Calculated properties

## S diffusion along the symmetrical [11̄0] tilt boundary (Σ = 3, (111) boundary plane) in face-centred cubic Rh
DFT-r2SCAN results
remark: this method missed its lab check
activation energy including any defect formation (along [1-10]): 2.07 eV
activation energy including any defect formation (along [11-2]): 2.07 eV
activation energy in the easiest direction minus the bulk's: -0.10 eV
activation energy in the easiest direction minus the bulk's, plus the segregation energy: -0.18 eV

## Cl diffusion along the Σ3 (110) twist grain boundary in bcc Mo
RPBE results
remark: the same calculation in r2SCAN missed its lab check
activation energy including any defect formation (along [1-12]): 2.56 eV
activation energy including any defect formation (along [1-1-1]): 2.58 eV
activation energy in the easiest direction minus the bulk's: -0.43 eV
activation energy in the easiest direction minus the bulk's, plus the segregation energy: -0.96 eV